Simulation summary

r²SCAN gives the (001) surface of VIr2Al8 [Immm] (5.5 Å film) a surface energy γ of 2.14 J/m^2.
PBEsol+SOC gives Ag_Si in B20 CoSi (1 out of 16) (remark: doubtful: the moment doesn't fit the electron count, so bands are partly filled on this k-mesh) a total spin magnetic moment of the cell of 1.697 Bohr magnetons, a largest single-site spin moment (m_max) of 0.188 Bohr magnetons and a maximum absolute m_orb over all atomic sites of 0.009 Bohr magnetons.
GGA-PBEsol predicts that a (1 1 0) slab of silver aluminum oxide AgAlO₂ [I4̄2d] (10.5-Å-thick slab) has an ionization potential (IP) of 6.09 eV.
r2SCAN+D3(BJ) gives neutral V_Cu in BaCuZnAl intermetallic [R3m] (32-atom supercell, referenced to the pure elements) a formation energy of 0.77 eV.
r²SCAN predicts that Fe_Pd (11-fold site) in palladium silicide Pd₂Si [P31m] (1 out of 18) (remark: doubtful: it includes the strain energy of another functional's geometry) has a ΔE_sub of 1.23 eV.
GGA-PBEsol gives the (001) surface of IrBiTe [P213] (16.3 Å film) a conduction band minimum below the vacuum level of 4.54 eV.
HISS+SOC gives the sodium tantalum bromide NaTaBr₆ [C2/m] (remark: doubtful) an electron effective mass m* of 1.51 m_e.
HSE06 gives Ge_P in a sheet of CaPS₃ (1 out of 6) (remark: doubtful: the cell's symmetry or starting geometry may have kept it from a lower structure) a calculated widest band gap in the vicinity of the Fermi level of 2.277 eV, a calculated highest occupied to lowest unoccupied eigenvalue gap of 1.248 eV and a largest single-site spin moment (m_max) of 0.119 Bohr magnetons.
GGA-PBEsol predicts that the thallium indium iodide Tl₄InI₅ [Immm] has an elastic Debye temperature θD of 103.6 K.
r2SCAN+SOC predicts that MgZrRhIn intermetallic [F4̄3m] has a heat of formation of -0.55 eV/atom.
HSE06 predicts that Y₂Sb₄O₈BrCl [I4/mmm] (remark: doubtful: it includes the strain energy of another functional's geometry) has a heat of formation of -2.08 eV/atom.
GGA-PBEsol gives PdCu₄ intermetallic [C2/m] (remark: doubtful: it relaxed to a cell whose proportions differ from the given one's by over 8%) a single-crystal elastic constant C33 of 212.3 GPa, a single-crystal elastic constant C44 of 84.38 GPa, a Poisson's ratio νH in the Hill approximation of 0.358, a vL (polycrystal) of 5.005 km s⁻¹, an aggregate shear-wave velocity VS of 2.353 km s⁻¹ and an elastic Debye temperature θD of 344.1 K.
r²SCAN gives Te substituting for Sc in Sc4C3 [I-43d] (1 in 16) an a-axis length of 7.244 Å, an average nearest-neighbor distance at the 3-coordinate dopant site of 2.173 Å and a relative change in volume per atom of 1.629 %.
GGA-PBEsol predicts that neutral V_Ru (site 5 of 8) in ordered W₀.₇₅Mo₀.₂₅Ru₃ [Pmm2] (32 atoms per supercell) has a density of states N(E) averaged over approximately EF ± 0.4 eV of 0.977 states/eV per atom.
GGA-PBEsol predicts that a neutral In vacancy (next to 3 As and 1 Sb) in In4Ga3As4Sb3 [Cm] (42-atom cell) has a calculated highest occupied to lowest unoccupied eigenvalue gap of 0.000 eV.
r²SCAN predicts that a (1 0 0) slab of Co₄PtNi₈ intermetallic [C2/m] (11.7-Å-thick slab) has an average nearest-neighbor distance ⟨dNN⟩ of 2.422 Å, a film thickness (nucleus to nucleus) of 11.15 Å and a shortest interatomic distance d_min of 2.351 Å.
r2SCAN+D3(BJ) predicts that a nanosheet of ordered InSe₀.₅S₀.₅ [P6₃mc] (4-layer-thick film) has an energy of cleavage of 0.27 J/m^2.
r²SCAN gives the scandium gallium aluminum arsenide Sc₃Ga₄AlAs₈ [Pm] an atomic volume of 25.1 Å3/atom.
r2SCAN+rVV10 gives neutral V_Pd (site 1 of 2) in platinum palladium selenide PtPd₃Se₈ [C2/m] (36 atoms per supercell) a mean radial displacement of the defect's first coordination shell (positive outward) of 0.139 Å and a maximum displacement of a host atom from its unrelaxed position of 0.375 Å.
TASK predicts that a (1 0 0) slab of BaMgBi₂ intermetallic [P4/nmm] (9.3-Å-thick slab) has a calculated lowest direct band-gap energy E_dir of 0.297 eV.
r²SCAN predicts that a (1 1 0) slab of Pt₃PdNi₄ intermetallic [P4mm] (7.6-Å-thick slab) has a density of states N(E) averaged over approximately EF ± 0.2 eV of 0.959 states/eV per atom, a degree of spin polarisation around EF of -57.63 % and a largest single-site spin moment (m_max) of 1.138 Bohr magnetons.
GGA-PBEsol gives neutral Nᵢ in VRh₃ intermetallic [P6₃/mmc] (24 atoms per supercell) a density of states N(E) averaged over approximately EF ± 0.4 eV of 0.746 states/eV per atom.
r2SCAN+SOC gives neutral V_La in BaMg₂LaCo intermetallic [P4/mmm] (30-atom supercell, referenced to the pure elements) (remark: doubtful: it includes the strain energy of another functional's geometry) a formation energy of 2.10 eV.
AM05 predicts that tellurium-site vanadium in PbGeTeO₆ [P312] (1 out of 6) (remark: doubtful: it includes the strain energy of another functional's geometry) has a ΔE_sub of -2.52 eV.